Computed values

Within r²SCAN+rVV10, Tl2BaSn2S4 (C2/m) is found to have an electron effective mass at 25° from the normal to the bc plane of 0.11 m_e, an electron effective mass at 20° from [10−1] of 3.1 m_e and an electron effective mass along the b axis of 3.1 m_e.
Within r²SCAN, Na3GaP2 (Ibam) is found to have an electron effective mass along c of 0.51 m_e, an electron mass parallel to the a-axis of 0.59 m_e and an electron effective mass along the b axis of 0.66 m_e.